Simulation summary

bare W(110), reaction SiMe2(tBu)(NMe2) → C8H20NSi* + H* (by C-H scission; SiMe2(tBu)(NMe2) = (tert-butyl)(dimethylamino)dimethylsilane), 1.13 nm² cell by r2SCAN+rVV10 -> d_TS(C–H) of the bond cleaved in the reaction 1.37 Å, lower bound on the imaginary frequency of the transition state 900 cm⁻¹, zero-point energy correction to the transition-state energy relative to the separated reactants -0.12 eV